{"formula": "diamond-cubic germanium", "sg": "Fd-3m, no. 227", "case": "substitutional Te, charge-neutral", "xc": "r²SCAN", "remark": "sensitive to a small gap between the defect's levels", "diagonal element of the isotropic on-site force-constant matrix of Te [eV/Å²]": 7.2}